compound  space group  system  method  result
chromium disulfide  R3m  sheet, 3L  DFT (LDA)  cleavage energy 0.19 J/m2
Zr2S3Se  C2/m  sheet, 1-layer slab  DFT (LDA)  electron affinity 5.52 eV